{"compound": "wurtzite InN", "space_group": "P63mc", "system": "(11-20) surface, 5.4 Å film", "lab value": "InN (P63mc): electron affinity = 5.8 eV", "method": "PBE+D3", "EA [eV]": 4.83}